The initial uptake of tricarbonyl(trimethylenemethane)ruthenium after the inhibitor butanal (100 Pa; a full layer wherever it stays) on bare Ru(0001) against ZrO₂(-111) (monoclinic, hydroxylated, 4.5 bridging OH per nm²) (precursor partial pressure 10 Pa) was studied in transition-state theory on rev-vdW-DF2//r2SCAN+rVV10 (no better than guessing on published processes) (remark: this method missed its lab check on sticking probabilities; first steps on ideal surfaces, not a film's selectivity; the limits are for a further step that takes 1 s or no time; this approach missed its lab check on selectivity; uptake on Ru(0001) may be too high; uptake on ZrO2 is rough), where its lower limit of the common logarithm of the Ru(0001)-to-ZrO₂ uptake-rate ratio at 150 °C equals -4.8, its lower limit of the common logarithm of the Ru(0001)-to-ZrO₂ uptake-rate ratio at 250 °C equals -3.9, its lower limit of the common logarithm of the Ru(0001)-to-ZrO₂ uptake-rate ratio at 350 °C equals -3.3, its log10(uptake rate on Ru(0001) / uptake rate on ZrO₂) at 150 °C, upper limit equals 0.9, its log10(uptake rate on Ru(0001) / uptake rate on ZrO₂) at 250 °C, upper limit equals 3.1 and its log10(uptake rate on Ru(0001) / uptake rate on ZrO₂) at 350 °C, upper limit equals 2.6.